Computed values

Calculations on FePd5P in P4/mmm, No. 123 with DFT (r2SCAN) yield a magnetic moment per atom of 0.00 Bohr magnetons per atom.
With DFT (r2SCAN), we obtain for Ag3Mn3TiS8 in R-3m, No. 166 a magnetic moment per atom of 0.80 Bohr magnetons per atom.
Calculations on NiCoP2O7 in C2, No. 5 with r2SCAN+U yield a magnetic moment per atom of 0.00 Bohr magnetons per atom.
With DFT (r2SCAN), we obtain for alpha-ThSi2-type AmSi2 a magnetic moment per atom of 0.00 Bohr magnetons per atom.
Calculations on La4Co4Ga in C2/m, No. 12 with DFT (r2SCAN) yield a magnetic moment per atom of 0.00 Bohr magnetons per atom.
With DFT (r2SCAN), we obtain for CaFeAl3 in Pm-3m, No. 221 a magnetic moment per atom of 0.20 Bohr magnetons per atom.
With DFT (r2SCAN), we obtain for Ca2NiPt4Sb3 in P-4m2, No. 115 a magnetic moment per atom of 0.00 Bohr magnetons per atom.
Calculations on Tl5Np2Cl12 in P1, No. 1 with r2SCAN+U yield a magnetic moment per atom of 0.37 Bohr magnetons per atom.
Calculations on V3Mn4Ga in Pmmm with DFT (r2SCAN) yield a magnetic moment per atom of 0.53 Bohr magnetons per atom.
With r2SCAN+U, we obtain for Sr3PaV2O9 in P1, No. 1 a magnetic moment per atom of 0.20 Bohr magnetons per atom.
With DFT (r2SCAN), we obtain for Sc3C2 in R-3c a magnetic moment per atom of 0.15 Bohr magnetons per atom.
With DFT (r2SCAN), we obtain for Ba5Ca4 in I4/mmm, No. 139 a magnetic moment per atom of 0.00 Bohr magnetons per atom.
With r2SCAN+U, we obtain for ScCr2VO6 in R3 a magnetic moment per atom of 0.20 Bohr magnetons per atom.
Calculations on CoPt2 in I4/mmm, No. 139 with DFT (r2SCAN) yield a magnetic moment per atom of 0.92 Bohr magnetons per atom.
Calculations on La6CuAl in I4/mmm, No. 139 with DFT (r2SCAN) yield a magnetic moment per atom of 0.00 Bohr magnetons per atom.
With DFT (r2SCAN), we obtain for Co2IrPd in R-3m, No. 166 a magnetic moment per atom of 1.24 Bohr magnetons per atom.